Relaxed structures from a DFT study of an ordered monolayer of the aminosilane C16H34F3NSi (O-H* + R-SiMe2(NMe2) → O-SiMe2R* + HNMe2, R = 12,12,12-trifluorododecyl) on hydroxylated α-Al2O3(0001), with 15.3 bridging OH per nm²

They can include metastable forms, forms that only their symmetry keeps from distorting, and reference structures, such as a clean host or a free molecule. Many lattices were held, and may come from another functional. Learned potentials proposed many of the starting structures, and made any amorphous part.

A slab (21 Al, 28 C, 6 F, 63 H, 36 O and 2 Si atoms), relaxed in rev-vdW-DF2 with the first 15 atoms held:
156
Lattice="2.6948 7.7793 0 -5.3896 6.2234 0 0 0 48" pbc="T T F"
Al -0.897 4.668 1
Al -5.389 6.224 1
Al -1.796 9.335 1
O -0.621 3.009 1.137
O -2.472 5.258 1.137
O 0.401 5.737 1.137
O -4.091 7.293 1.137
O -1.519 7.677 1.137
O 1.121 8.369 1.137
O -3.37 9.925 1.137
O -0.498 10.404 1.137
O -2.417 12.344 1.137
Al 0.899 2.594 2.002
Al -3.592 4.149 2.002
Al 0.001 7.261 2.002
Al -1.797 2.074 2.3
Al -2.693 6.746 2.298
Al -3.592 11.41 2.298
O -0.215 1.628 3.296
O -2.19 3.662 3.287
O 0.622 4.045 3.306
O -3.87 5.603 3.29
O -1.122 6.297 3.306
O 1.399 6.783 3.285
O -3.087 8.343 3.304
O -0.289 8.711 3.316
O -2.016 10.953 3.309
Al 0.001 0.003 4.16
Al -0.894 4.666 4.179
Al -1.798 9.337 4.222
Al 0.901 2.605 4.643
Al 0.001 7.275 4.644
Al -0.898 11.902 4.621
O -0.625 3.223 5.519
O -2.272 5.093 5.471
O 0.218 5.638 5.479
O -4.247 7.205 5.494
O 1.318 8.27 5.489
O -3.179 9.804 5.548
O -0.674 10.297 5.523
O -2.409 12.588 5.468
O -1.553 7.91 5.555
Al -2.662 6.651 6.314
Al -3.575 11.458 6.409
Al -1.791 2.084 6.465
Al -0.011 0.027 6.75
Al -0.86 4.654 6.801
Al -1.841 9.371 6.891
O -3.816 5.853 7.541
O 0.714 4.335 7.607
O -1.332 6.246 7.584
O 1.535 6.721 7.636
H -0.572 6.874 7.615
O -0.248 8.887 7.599
O -2.142 11.006 7.627
H -1.379 11.623 7.563
O -0.402 1.532 7.663
H 0.41 2.068 7.747
O -1.951 3.579 7.818
H 1.199 3.565 7.986
O -2.955 8.565 8.181
H -3.595 5.993 8.473
H 1.815 6.324 8.48
H -0.004 8.942 8.537
Si -1.918 3.625 9.502
H -0.065 5.313 9.63
H -0.517 7.276 9.645
H -1.645 12.041 9.747
H -4.869 6.809 9.828
Si -2.822 8.365 9.853
H -3.237 5.631 10.047
H 1.315 8.989 9.994
H 0.445 3.703 10.087
C -0.371 4.418 10.169
C -3.379 4.562 10.181
H -0.379 9.387 10.245
C -1.335 7.348 10.365
C 0.64 9.754 10.4
H -3.166 10.789 10.385
C -4.344 7.481 10.514
H -1.643 6.33 10.6
H 0.319 2.005 10.83
C -2.755 9.939 10.95
H -1.707 10.204 11.124
H -0.499 4.665 11.235
H -3.431 4.419 11.275
H -0.927 7.771 11.287
H -4.063 6.917 11.417
C 0.863 9.89 11.929
H 1.767 7.934 12.019
H -0.962 2.757 12.133
H 0.969 3.185 12.304
C -3.439 9.905 12.346
H 0.011 10.42 12.395
C 1.099 8.555 12.646
H -3.66 10.955 12.617
H 0.159 7.984 12.731
H -2.003 7.34 12.815
C -2.653 9.306 13.525
H -1.629 9.729 13.542
H -3.573 7.339 13.611
C -2.562 7.781 13.655
H -2.482 13.11 13.787
H -0.127 1.57 14.044
C 1.707 8.653 14.047
H -0.848 5.596 14.308
H 1.291 6.572 14.413
C 2.151 7.264 14.507
H -3.133 9.677 14.451
H 0.974 9.082 14.759
H -2.468 5.282 14.945
C -1.891 7.38 14.97
C -1.558 5.893 15.106
H -0.958 7.963 15.094
H -1.535 11.586 15.45
H -2.542 7.683 15.815
C -2.67 13.364 15.919
H 0.178 3.802 15.976
H -4.489 6.251 16.04
H -3.163 11.272 16.051
C -2.274 11.914 16.208
H -1.474 3.48 16.518
C -0.961 5.582 16.479
H -0.063 6.213 16.634
C -0.59 4.119 16.71
H 1.971 7.48 16.662
H -0.56 9.882 17.112
H -1.684 5.894 17.258
H -2.232 9.548 17.566
C -1.72 11.65 17.604
H -4.308 8.307 17.744
H -3.528 4.504 17.787
C -1.359 10.181 17.819
H -0.613 1.775 18.138
C -0.086 3.87 18.134
H 0.802 4.503 18.33
C 0.255 2.405 18.404
H -2.465 11.954 18.36
H -0.857 4.207 18.853
H 0.372 8.148 18.916
H -1.357 7.755 19.025
C -0.924 9.878 19.253
F -3.319 6.514 19.448
C -0.565 8.402 19.436
H -0.064 10.513 19.53
F 2.641 7.646 19.804
C 0.631 2.158 19.868
H -1.74 10.152 19.946
C -4.425 6.942 20.159
H -3.884 8.983 20.166
H -0.199 2.435 20.539
C -0.399 8.006 20.88
F -0.029 6.695 21.009
F -4.161 6.715 21.469
F 0.549 8.756 21.528
F -1.562 8.161 21.589

A slab (21 Al, 28 C, 6 F, 63 H, 36 O and 2 Si atoms), relaxed in rev-vdW-DF2 with the first 15 atoms held:
156
Lattice="2.6948 7.7793 0 -5.3896 6.2234 0 0 0 48" pbc="T T F"
Al -0.897 4.668 1
Al -5.389 6.224 1
Al -1.796 9.335 1
O -0.621 3.009 1.137
O -2.472 5.258 1.137
O 0.401 5.737 1.137
O -4.091 7.293 1.137
O -1.519 7.677 1.137
O 1.121 8.369 1.137
O -3.37 9.925 1.137
O -0.498 10.404 1.137
O -2.417 12.344 1.137
Al 0.899 2.594 2.002
Al -3.592 4.149 2.002
Al 0.001 7.261 2.002
Al -1.796 2.077 2.298
Al 1.797 5.186 2.3
Al -2.694 6.742 2.298
O -0.222 1.629 3.304
O -2.191 3.671 3.296
O 0.614 4.045 3.31
O -3.875 5.598 3.301
O -1.114 6.289 3.306
O 1.402 6.778 3.295
O -3.091 8.338 3.288
O -0.277 8.714 3.295
O -2.013 10.96 3.303
Al 0.001 0.004 4.178
Al -0.9 4.669 4.198
Al -1.793 9.332 4.167
Al 0.897 2.603 4.642
Al -3.596 4.152 4.64
Al 0.007 7.247 4.635
O -0.643 3.243 5.531
O -2.282 5.134 5.51
O 0.229 5.633 5.527
O -4.265 7.183 5.473
O -1.513 7.91 5.483
O 1.308 8.235 5.503
O -3.176 9.816 5.499
O -0.657 10.312 5.507
O -2.431 12.563 5.521
Al -2.686 6.751 6.396
Al 0.917 9.829 6.414
Al -3.58 11.411 6.476
Al -0.933 4.675 6.826
Al 2.691 7.778 6.779
Al -1.801 9.357 6.751
O -0.384 1.585 7.564
H 0.373 2.214 7.604
O 0.655 4.231 7.605
O -3.815 5.754 7.561
O -1.297 6.266 7.619
H -0.546 6.901 7.616
O -0.239 8.894 7.599
O -2.948 8.245 7.658
O -2.171 10.877 7.66
H -1.447 11.546 7.664
O 1.659 6.68 7.853
O -1.985 3.633 7.958
H 0.876 4.272 8.547
H -3.627 5.922 8.497
H -2.571 7.929 8.5
H -0.12 9.238 8.501
Si 1.658 6.765 9.532
Si -1.972 3.661 9.631
H -0.751 1.336 9.699
H -4.529 6.96 9.705
H -0.701 7.698 9.687
H 0.463 2.912 9.865
H -0.568 5.976 9.892
H -2.343 6.143 9.888
H -1.22 9.754 10.049
C -0.144 0.524 10.081
C -0.088 6.917 10.138
H -3.275 10.556 10.153
H -3.762 5.232 10.338
C -0.278 3.488 10.428
C -2.675 5.244 10.425
C -0.275 10.078 10.503
H -1.973 11.608 10.486
H 0.131 4.472 10.642
C -3.054 11.545 10.583
H 0.335 9.204 10.736
H -0.11 0.591 11.174
H -0.115 7.037 11.231
H -0.404 2.982 11.402
H -0.539 10.521 11.481
C -2.356 5.401 11.927
H -1.29 5.206 12.137
H -3.722 7.075 12.131
H -2.029 7.543 12.059
C -3.393 11.51 12.105
H 0.98 4.886 12.258
H 1.46 7.354 12.328
H -2.913 4.633 12.501
C -2.716 6.784 12.481
H -2.72 10.773 12.589
H -2.282 13.234 12.828
C 2.079 6.616 12.859
C -2.696 6.862 14.007
H 0.397 8.398 13.994
H -4.041 8.551 13.982
C 1.585 6.636 14.311
H -2.353 8.989 14.259
H -0.626 0.958 14.441
H 0.701 5.978 14.427
H -3.38 6.092 14.419
H -1.688 6.61 14.392
C -3.124 8.237 14.521
C 1.21 8.077 14.678
H -3.033 12.467 15.002
H -0.562 9.968 15.584
H -1.595 2.697 15.897
H 0.589 3.697 15.914
C -3.4 8.281 16.021
C 0.768 8.354 16.113
H -4.158 7.51 16.265
C 0.299 9.804 16.264
H -3.142 10.414 16.26
H -0.047 7.66 16.403
C -3.9 9.643 16.498
H -2.485 8.002 16.582
H 1.605 8.158 16.811
H -1.511 11.734 17.048
H -2.561 4.563 17.247
C -3.314 3.889 17.703
C -0.095 10.232 17.677
H -0.334 5.026 17.883
C 1.16 3.466 17.987
H -0.873 9.55 18.074
H 0.429 2.673 18.227
H 1.305 5.618 18.16
H -1.923 2.355 18.357
C 0.599 4.813 18.442
H -3.796 6.478 18.407
H -2.657 13.409 18.46
H -3.322 9.452 18.578
C -4.393 5.756 18.99
C -3.679 4.408 19.096
H -1.644 11.465 19.606
H -2.775 4.496 19.723
H -1.172 6.46 19.845
C 0.325 4.868 19.944
F -0.285 1.164 20.163
H -0.377 4.062 20.222
H 0.474 7.035 20.19
C -4.704 6.416 20.312
C -0.24 6.219 20.385
H 1.257 4.666 20.5
F -3.615 7.038 20.85
F -2.481 13.32 21.243
C -0.566 6.264 21.86
F -1.546 5.363 22.19
F -1.01 7.498 22.24
F 0.516 5.969 22.638

A slab (21 Al, 28 C, 6 F, 63 H, 36 O and 2 Si atoms), relaxed in rev-vdW-DF2 with the first 15 atoms held:
156
Lattice="2.6948 7.7793 0 -5.3896 6.2234 0 0 0 48" pbc="T T F"
Al -0.897 4.668 1
Al -5.389 6.224 1
Al -1.796 9.335 1
O -0.621 3.009 1.137
O -2.472 5.258 1.137
O 0.401 5.737 1.137
O -4.091 7.293 1.137
O -1.519 7.677 1.137
O 1.121 8.369 1.137
O -3.37 9.925 1.137
O -0.498 10.404 1.137
O -2.417 12.344 1.137
Al 0.899 2.594 2.002
Al -3.592 4.149 2.002
Al 0.001 7.261 2.002
Al -1.796 2.077 2.298
Al 1.797 5.186 2.3
Al -2.694 6.742 2.298
O -0.222 1.629 3.305
O -2.191 3.671 3.297
O 0.614 4.045 3.31
O -3.875 5.598 3.301
O -1.114 6.289 3.306
O 1.402 6.778 3.294
O -3.091 8.338 3.288
O -0.277 8.714 3.294
O -2.013 10.96 3.302
Al 0.001 0.003 4.178
Al -0.9 4.67 4.198
Al -1.793 9.332 4.166
Al 0.897 2.603 4.642
Al -3.596 4.152 4.639
Al 0.006 7.247 4.635
O -0.644 3.244 5.532
O -2.282 5.134 5.511
O 0.229 5.633 5.527
O -4.264 7.183 5.473
O -1.513 7.91 5.483
O 1.308 8.236 5.502
O -3.175 9.816 5.499
O -0.656 10.312 5.506
O -2.43 12.564 5.52
Al -2.685 6.752 6.397
Al 0.917 9.827 6.412
Al -3.58 11.411 6.474
Al -0.934 4.675 6.828
Al 2.692 7.778 6.778
Al -1.8 9.358 6.751
O -0.384 1.586 7.564
H 0.373 2.215 7.603
O 0.656 4.231 7.603
O -3.815 5.755 7.563
O -1.297 6.267 7.621
H -0.544 6.902 7.617
O -0.239 8.896 7.599
O -2.947 8.245 7.658
O -2.17 10.879 7.656
H -1.445 11.548 7.662
O 1.657 6.681 7.848
O -1.984 3.636 7.964
H 0.876 4.273 8.546
H -3.63 5.923 8.499
H -2.568 7.929 8.499
H -0.12 9.244 8.499
Si 1.663 6.758 9.527
Si -1.965 3.659 9.636
H -0.737 1.326 9.692
H -4.516 6.944 9.724
H -0.689 7.7 9.694
H 0.47 2.902 9.862
H -0.567 5.977 9.906
H -2.349 6.141 9.899
C -0.137 0.512 10.085
C -0.078 6.916 10.144
H -1.202 9.732 10.059
H -3.275 10.541 10.108
C -0.268 3.48 10.427
H -3.753 5.219 10.38
C -2.663 5.239 10.443
H -1.964 11.582 10.422
C -0.262 10.074 10.512
C -3.042 11.522 10.547
H 0.144 4.464 10.638
H 0.357 9.209 10.757
H -0.119 0.582 11.178
H -0.092 7.041 11.236
H -0.392 2.977 11.401
H -0.536 10.523 11.484
C -2.314 5.399 11.938
H -1.242 5.219 12.125
H -2.016 7.545 12.055
C -3.347 11.466 12.076
H 1.029 4.842 12.247
H -3.699 7.055 12.192
H 1.494 7.3 12.358
H -2.849 4.625 12.524
C -2.676 6.778 12.502
H -2.665 10.719 12.531
C 2.146 6.56 12.847
H -2.222 13.19 12.774
C -2.593 6.849 14.026
H 0.573 8.348 14.095
H -3.91 8.561 14.079
C 1.725 6.551 14.323
H -2.204 8.967 14.284
H -1.574 6.577 14.366
H -0.428 0.856 14.489
H 0.834 5.909 14.465
H -3.271 6.086 14.46
C -2.975 8.225 14.572
C 1.401 7.99 14.741
H -2.868 12.349 14.963
H -0.266 9.912 15.71
H -1.284 2.584 16.025
H 0.849 3.704 16.06
C -3.181 8.251 16.085
C 1.012 8.247 16.197
H -3.941 7.49 16.354
C 0.591 9.709 16.383
H -2.861 10.372 16.37
H 0.184 7.576 16.496
H -2.246 7.944 16.596
C -3.631 9.613 16.609
H 1.862 8.01 16.866
H -1.18 11.659 17.196
H -2.219 4.457 17.39
C -2.981 3.794 17.845
C 0.212 10.126 17.804
H -0.004 4.979 18.103
C -3.917 9.62 18.108
H -0.578 9.456 18.194
H 0.739 2.604 18.343
H 1.649 5.541 18.364
H -1.617 2.226 18.481
C 0.941 4.732 18.628
H -3.403 6.391 18.588
H -2.285 13.36 18.639
H -2.996 9.353 18.665
C -3.329 4.306 19.245
C -4.014 5.674 19.162
H -1.306 11.371 19.751
H -2.42 4.369 19.867
C 0.705 4.72 20.138
H -0.797 6.307 20.143
F 0.187 1.125 20.371
H 0.012 3.899 20.394
C -4.297 6.316 20.5
H 0.851 6.872 20.497
C 0.143 6.043 20.656
H -3.739 10.719 20.661
F -3.176 6.851 21.065
F -2.135 13.223 21.402
C -0.167 6.003 22.134
F -1.136 5.076 22.422
F -0.617 7.209 22.59
F 0.927 5.673 22.884

A slab (28 Al, 28 C, 6 F, 66 H, 48 O and 2 Si atoms), relaxed in rev-vdW-DF2 with the first 20 atoms held:
178
Lattice="-8.9827 3.1117 0 -2.6948 -7.7793 0 0 0 48" pbc="T T F"
Al -3.592 -3.111 1
Al -8.084 -1.556 1
Al 0.001 0 1
Al -4.49 1.556 1
O -4.269 -7.189 1.137
O -8.76 -5.633 1.137
O -5.887 -5.154 1.137
O -3.316 -4.77 1.137
O -10.379 -3.598 1.137
O -7.807 -3.214 1.137
O -5.167 -2.522 1.137
O -2.294 -2.043 1.137
O -9.658 -0.966 1.137
O -6.785 -0.487 1.137
O -4.214 -0.102 1.137
O -8.705 1.453 1.137
Al -1.796 -5.186 2.002
Al -6.287 -3.63 2.002
Al -2.694 -0.518 2.002
Al -7.185 1.038 2.002
Al -4.492 -5.705 2.3
Al -8.98 -4.146 2.301
Al -5.392 -1.037 2.299
Al -9.879 0.519 2.296
O -2.911 -6.157 3.306
O -7.399 -4.6 3.314
O -4.893 -4.118 3.299
O -2.078 -3.737 3.295
O -9.377 -2.557 3.301
O -6.577 -2.187 3.302
O -3.811 -1.487 3.295
O -1.295 -0.991 3.294
O -8.307 0.069 3.294
O -5.784 0.555 3.294
O -2.977 0.938 3.302
O -7.462 2.494 3.292
Al -11.667 -4.668 4.172
Al -3.596 -3.114 4.163
Al -8.088 -1.551 4.19
Al -4.495 1.553 4.19
Al -1.8 -5.184 4.645
Al -6.299 -3.634 4.649
Al -2.686 -0.515 4.631
Al -7.183 1.038 4.636
O -4.104 -7.283 5.525
O -3.332 -4.547 5.506
O -10.553 -3.687 5.527
O -4.982 -2.627 5.485
O -2.463 -2.157 5.474
O -9.471 -1.097 5.513
O -6.974 -0.608 5.467
O -4.193 0.124 5.507
O -8.706 1.695 5.473
O -5.875 2.032 5.498
O -6.072 -5.269 5.552
O -7.821 -3.01 5.552
Al -5.387 -1.023 6.404
Al -9.854 0.511 6.404
Al -4.506 -5.694 6.47
Al -8.976 -4.168 6.473
Al -3.591 -3.076 6.737
Al -2.721 -7.741 6.758
Al -8.07 -1.56 6.814
Al -4.503 1.53 6.802
O -10.17 -5.091 7.619
O -4.816 -4.135 7.644
O -2.072 -3.603 7.599
O -3.967 -1.544 7.637
O -1.168 -1.111 7.606
H -3.17 -0.965 7.633
O -8.468 0.027 7.609
O -5.715 0.445 7.572
H -7.693 0.639 7.631
O -3.129 -6.198 7.668
H -2.397 -5.533 7.675
O -7.643 -4.733 7.696
H -6.821 -4.212 7.749
O -6.49 -1.902 7.656
O -5.716 -6.617 7.871
H -6.055 -2.749 7.875
O -9.117 -2.602 7.913
H -10.022 -4.85 8.548
H -4.531 -4.397 8.539
H -1.92 -3.368 8.529
H -0.834 -1.388 8.477
H -5.586 0.077 8.461
Si -2.954 1.022 9.547
Si -9 -2.51 9.585
H -2.633 -1.45 9.85
H -9.83 -0.07 9.786
H -5.375 1.636 9.787
H -11.25 -3.654 9.91
H -3.656 -5.301 10.002
H -7.12 -4.069 10.071
H -6.536 -2.373 10.077
H -1.079 -0.596 10.21
H -8.168 -0.332 10.202
H -5.081 -0.068 10.222
H -9.888 -4.74 10.334
C -9.178 -0.764 10.338
C -2.178 -0.54 10.27
C -4.689 0.968 10.334
C -4.682 -5.372 10.39
H -5.145 -4.373 10.386
C -10.251 -3.696 10.362
C -7.367 -3.04 10.353
H -2.619 -3.4 11.148
H -2.425 -0.521 11.348
H -10.345 -3.458 11.435
H -4.588 -5.655 11.453
H -7.479 -3.009 11.453
H -6.896 1.401 11.543
C -9.585 -0.678 11.823
C -4.754 1.337 11.829
H -7.081 -5.409 11.962
C -2.122 -3.835 12.036
H -2.478 -4.878 12.093
H -9.209 0.278 12.227
H -4.554 -2.669 12.405
H -9.09 -1.467 12.423
H -4.078 0.696 12.427
C -6.19 1.248 12.381
H -6.396 0.225 12.749
H -8.551 2.507 12.8
H -8.85 -4.508 13.133
H -2.22 -2.035 13.227
C -2.613 -3.07 13.264
C -4.138 -3.027 13.368
C -9.212 -5.502 13.466
H -4.531 -4.056 13.5
H -6.62 -1.86 13.621
H -4.054 -6.946 13.823
C -8.015 2.371 13.76
H -2.187 -3.524 14.179
H -8.376 1.409 14.172
H -4.298 -1.098 14.331
H -10.665 -3.322 14.351
H -5.959 2.045 14.393
C -4.657 -2.134 14.495
C -6.183 -2.129 14.604
C -11.11 -4.275 14.706
C -3.646 -7.233 14.815
H -6.536 -3.158 14.817
H -8.704 -0.967 14.847
H -6.027 -5.725 15.019
H -1.397 -0.438 15.055
H -6.393 -0.143 15.434
H -4.225 -2.454 15.463
H -3.671 -5.227 15.64
H -10.686 -4.455 15.713
C -6.713 -1.176 15.676
C -8.234 -1.218 15.818
C -4.097 -6.223 15.869
C -5.618 -6.113 15.975
H -8.548 -2.253 16.049
H -3.35 0.654 16.106
H -1.838 -3.575 16.181
H -7.981 -4.608 16.27
H -6.25 -1.424 16.65
H -8.598 0.772 16.605
H -3.684 -6.52 16.851
C -8.773 -0.278 16.901
H -5.628 -4.219 17.039
C -6.075 -5.224 17.133
C -1.285 -3.624 17.133
C -7.6 -5.103 17.18
H -5.378 1.68 17.235
H -10.443 -1.511 17.565
F -1.835 -1.336 17.566
H -8.226 -0.443 17.844
C -1.935 -2.622 18.049
H -5.707 -5.645 18.084
F -3.277 -2.872 18.194
F -9.481 -4.161 18.296
C -8.115 -4.314 18.355
F -7.589 -3.047 18.406
F -1.393 -2.613 19.299
F -7.833 -4.904 19.55

A slab (28 Al, 28 C, 6 F, 66 H, 48 O and 2 Si atoms), relaxed in rev-vdW-DF2 with the first 20 atoms held:
178
Lattice="8.9827 -3.1117 0 -1.7965 9.3351 0 0 0 48" pbc="T T F"
Al 4.492 -1.556 1
Al 0.001 0 1
Al 3.594 3.112 1
Al -0.897 4.668 1
O 7.409 -2.522 1.137
O 2.917 -0.966 1.137
O 5.79 -0.487 1.137
O 8.362 -0.103 1.137
O 1.299 1.069 1.137
O 3.871 1.453 1.137
O 6.511 2.146 1.137
O 2.019 3.702 1.137
O 4.892 4.181 1.137
O 7.464 4.565 1.137
O 0.401 5.737 1.137
O 2.972 6.121 1.137
Al 5.39 1.038 2.002
Al 0.899 2.593 2.002
Al 4.492 5.705 2.002
Al 0.001 7.261 2.002
Al 7.185 -1.036 2.297
Al 2.698 0.517 2.3
Al 6.289 3.63 2.298
Al 1.795 5.188 2.3
O 4.272 0.061 3.304
O 6.789 0.549 3.298
O -0.217 1.626 3.298
O 2.298 2.113 3.297
O 5.102 2.485 3.297
O 0.618 4.047 3.297
O 3.369 4.737 3.293
O 5.89 5.226 3.286
O -1.108 6.289 3.307
O 1.399 6.784 3.315
O 4.208 7.161 3.299
O -0.273 8.71 3.301
Al 4.496 -1.557 4.2
Al 0.003 -0.001 4.163
Al 3.588 3.117 4.169
Al -0.897 4.661 4.185
Al 5.383 1.039 4.637
Al 0.902 2.588 4.639
Al 4.484 5.713 4.627
Al 0.009 7.258 4.655
O 7.582 -2.618 5.487
O 5.585 -0.573 5.525
O 1.12 0.947 5.489
O 3.849 1.631 5.513
O 6.71 2.033 5.475
O -0.597 3.251 5.511
O 2.191 3.583 5.52
O 4.694 4.067 5.463
O 7.441 4.797 5.48
O 0.253 5.623 5.54
O 2.983 6.344 5.508
O 3.113 -1.079 5.564
Al 7.194 -0.985 6.42
Al 6.268 3.622 6.38
Al 2.671 0.484 6.473
Al 1.841 5.181 6.474
Al 8.937 -3.086 6.738
Al 3.586 3.064 6.749
Al 4.52 -1.535 6.823
Al -0.861 4.723 6.801
O 8.591 -1.534 7.61
O 1.461 -0.494 7.623
O 6.903 0.527 7.607
O 2.403 1.977 7.629
H 0.397 2.167 7.623
O 5.142 2.704 7.596
O 7.654 3.193 7.578
O 5.917 5.183 7.65
H -0.592 6.96 7.622
O 6.084 -1.882 7.67
H 5.438 1.768 7.68
O 3.204 4.59 7.65
H 4.077 5.038 7.697
O 1.602 6.642 7.675
O 4.048 -0.092 7.912
O 0.575 4.285 7.89
H 4.709 6.601 7.898
H 7.128 0.139 8.472
H 6.211 4.769 8.485
H 1.945 6.364 8.542
H 1.557 -0.268 8.562
H 2.611 1.848 8.568
Si 4.194 -0.002 9.584
Si 0.571 4.255 9.578
H -1.043 6.049 9.575
H 6.197 1.561 9.739
H -0.166 1.834 9.909
H 1.829 0.965 10.011
H 5.932 -1.773 10.074
H 4.697 2.415 10.053
H 2.985 4.875 10.077
C 5.21 1.453 10.201
H 2.763 3.13 10.154
H 0.457 6.658 10.217
H 7.476 -0.175 10.262
C -0.413 2.822 10.317
C -0.241 5.807 10.29
C 4.926 -1.519 10.433
C 2.273 4.091 10.363
H 2.504 6.915 10.365
C 2.518 0.241 10.49
H 0.176 8.613 10.491
H 6.383 3.675 10.93
H 5.354 1.305 11.286
H -0.174 2.835 11.394
H 4.997 -1.281 11.509
H 2.115 4.148 11.456
C -0.867 5.78 11.697
H -1.426 7.868 11.668
C 7.063 3.779 11.797
H 7.628 1.697 11.898
C 2.675 0.717 11.958
H 0.512 0.777 11.992
H 3.108 1.732 11.957
H 4.497 4.677 12.071
H 3.403 0.078 12.492
H -0.097 5.904 12.483
C 1.337 0.742 12.724
H 5.605 5.872 12.749
C 5.125 4.896 12.955
C 6.208 3.818 13.06
H 5.736 2.829 13.226
H 1.408 2.863 13.16
H 2.494 5.86 13.195
H 8.018 -1.085 13.3
H 1.202 -0.204 13.279
C 1.148 1.922 13.683
H 3.647 7.069 13.777
H 6.845 4.003 13.948
C 3.161 6.11 14.044
C -0.296 2.011 14.184
C 4.234 5.028 14.187
H 6.342 0.349 14.339
H 3.747 4.054 14.394
H 0.524 7.065 14.414
H 1.855 1.85 14.534
H -0.252 4.147 14.549
H 8.422 -2.021 14.738
H 3.484 -1.017 14.876
C -0.615 3.228 15.052
H 4.857 5.254 15.075
C 1.243 7.357 15.204
C 6.865 0.246 15.313
C 2.338 6.298 15.316
H 4.518 1.768 15.383
H 1.87 5.335 15.598
H -1.402 8.201 15.674
H 6.493 -0.694 15.764
H 6.906 2.356 15.798
H 1.527 0.197 15.991
H -0.075 3.162 16.016
C 6.485 1.42 16.215
H 3.015 6.56 16.15
C 4.972 1.579 16.377
H 2.679 3.247 16.444
C -0.641 8.57 16.383
C 0.5 7.562 16.526
H 4.541 0.625 16.738
H 0.099 6.597 16.882
H 5.067 3.645 17.021
H 6.952 1.287 17.209
C 4.59 2.704 17.34
H 1.209 7.907 17.299
C 3.076 2.907 17.416
F 8.362 -2.72 17.465
H 2.561 1.97 17.683
C -1.36 8.874 17.672
H 4.986 2.479 18.345
F 7.117 4.642 18.269
F 3.294 5.133 18.279
C 2.66 3.928 18.444
F 1.311 4.186 18.381
F 1.253 0.142 18.594
F 2.927 3.518 19.719
